Pb5Ge3O11 (P-6)
functional: r²SCAN
mean Pb Bader volume: 25.0 Å^3
mean Ge Bader volume: 8.1 Å^3
mean O Bader volume: 15.5 Å^3

C<sub>9</sub>H<sub>20</sub>Br<sub>4</sub>ClN (I-4, No. 82)
functional: r2SCAN+rVV10
mean C Bader volume: 8.7 Å^3
mean H Bader volume: 6.3 Å^3
mean N Bader volume: 7.2 Å^3
mean Br Bader volume: 33.0 Å^3
mean Cl Bader volume: 32.4 Å^3

C26H22MnN12 (P-1)
functional: r2SCAN+rVV10
mean Mn Bader volume: 10.4 Å^3
mean C Bader volume: 10.5 Å^3
mean N Bader volume: 13.9 Å^3
mean H Bader volume: 6.1 Å^3

CsTl2AgTe2 (Pmc21)
functional: r2SCAN+rVV10
mean Cs Bader volume: 38.9 Å^3
mean Tl Bader volume: 31.5 Å^3
mean Ag Bader volume: 25.3 Å^3
mean Te Bader volume: 44.5 Å^3

EuCo<sub>2</sub>(AsO<sub>4</sub>)<sub>2</sub> (R-3, No. 148)
functional: r2SCAN+U
mean Eu Bader volume: 19.3 Å^3
mean Co Bader volume: 8.8 Å^3
mean As Bader volume: 7.7 Å^3
mean O Bader volume: 13.2 Å^3

C14H16N2O2 (P21)
functional: r2SCAN+rVV10
mean C Bader volume: 9.1 Å^3
mean H Bader volume: 6.6 Å^3
mean O Bader volume: 17.0 Å^3
mean N Bader volume: 13.2 Å^3

LaCuAgSi2 (I-4m2)
functional: r²SCAN
mean La Bader volume: 21.2 Å^3
mean Cu Bader volume: 14.9 Å^3
mean Ag Bader volume: 19.0 Å^3
mean Si Bader volume: 18.6 Å^3

PbZrO3 (Imma)
functional: r²SCAN
mean Pb Bader volume: 20.3 Å^3
mean Zr Bader volume: 9.9 Å^3
mean O Bader volume: 13.5 Å^3

La<sub>2</sub>Rh<sub>4</sub>PtAs<sub>3</sub> (P-4m2, No. 115)
functional: r²SCAN
mean La Bader volume: 20.1 Å^3
mean Rh Bader volume: 18.1 Å^3
mean Pt Bader volume: 20.5 Å^3
mean As Bader volume: 17.6 Å^3

KAuI<sub>6</sub> (P-1, No. 2)
functional: r2SCAN+rVV10
mean K Bader volume: 23.7 Å^3
mean Au Bader volume: 25.0 Å^3
mean I Bader volume: 45.4 Å^3

In<sub>2</sub>Cr<sub>2</sub>TiS<sub>6</sub> (C2/m, No. 12)
functional: r²SCAN
mean In Bader volume: 26.3 Å^3
mean Cr Bader volume: 9.7 Å^3
mean Ti Bader volume: 8.9 Å^3
mean S Bader volume: 24.9 Å^3

Cs<sub>3</sub>PaSn<sub>2</sub>S<sub>6</sub> (C2/m, No. 12)
functional: r2SCAN+rVV10
mean Cs Bader volume: 36.4 Å^3
mean Pa Bader volume: 19.2 Å^3
mean Sn Bader volume: 23.5 Å^3
mean S Bader volume: 31.1 Å^3

PbS (Pnma)
functional: r2SCAN+rVV10
mean Pb Bader volume: 24.8 Å^3
mean S Bader volume: 27.6 Å^3

InZr2S4 (P2/m)
functional: r2SCAN+rVV10
mean In Bader volume: 30.0 Å^3
mean Zr Bader volume: 12.6 Å^3
mean S Bader volume: 28.4 Å^3

SrAg<sub>2</sub>Zn<sub>9</sub> (R-3m, No. 166)
functional: r²SCAN
mean Sr Bader volume: 17.3 Å^3
mean Ag Bader volume: 20.1 Å^3
mean Zn Bader volume: 15.4 Å^3

CaInPuCl<sub>6</sub> (P-31c, No. 163)
functional: r2SCAN+U
mean Ca Bader volume: 13.3 Å^3
mean In Bader volume: 33.3 Å^3
mean Pu Bader volume: 20.7 Å^3
mean Cl Bader volume: 36.5 Å^3

La<sub>2</sub>IrPd (P2<sub>1</sub>/m, No. 11)
functional: r²SCAN
mean La Bader volume: 22.2 Å^3
mean Ir Bader volume: 28.7 Å^3
mean Pd Bader volume: 25.9 Å^3

SrLaCuTe<sub>3</sub> (Cmcm, No. 63)
functional: r2SCAN+rVV10
mean Sr Bader volume: 20.9 Å^3
mean La Bader volume: 22.7 Å^3
mean Cu Bader volume: 16.9 Å^3
mean Te Bader volume: 43.0 Å^3

In<sub>4</sub>GaBi<sub>3</sub> (C2/m, No. 12)
functional: r2SCAN+rVV10
mean In Bader volume: 26.5 Å^3
mean Ga Bader volume: 21.6 Å^3
mean Bi Bader volume: 32.1 Å^3

Dy<sub>3</sub>Cu<sub>4</sub>Sn<sub>4</sub> (Immm, No. 71)
functional: r²SCAN
mean Dy Bader volume: 17.7 Å^3
mean Cu Bader volume: 16.2 Å^3
mean Sn Bader volume: 26.6 Å^3

Cs2RbTaPo4 (I-42m)
functional: r2SCAN+rVV10
mean Cs Bader volume: 41.7 Å^3
mean Rb Bader volume: 32.4 Å^3
mean Ta Bader volume: 21.0 Å^3
mean Po Bader volume: 60.3 Å^3

C<sub>13</sub>H<sub>19</sub>NO<sub>7</sub> (P2<sub>1</sub>, No. 4)
functional: r2SCAN+rVV10
mean C Bader volume: 7.8 Å^3
mean H Bader volume: 5.3 Å^3
mean O Bader volume: 15.2 Å^3
mean N Bader volume: 11.7 Å^3

Zr<sub>4</sub>RuCu (Cmmm, No. 65)
functional: r²SCAN
mean Zr Bader volume: 17.6 Å^3
mean Ru Bader volume: 24.9 Å^3
mean Cu Bader volume: 18.2 Å^3

RbNa<sub>2</sub>Au<sub>3</sub>As<sub>2</sub> (R-3m, No. 166)
functional: r2SCAN+rVV10
mean Rb Bader volume: 26.6 Å^3
mean Na Bader volume: 10.4 Å^3
mean Au Bader volume: 26.5 Å^3
mean As Bader volume: 32.7 Å^3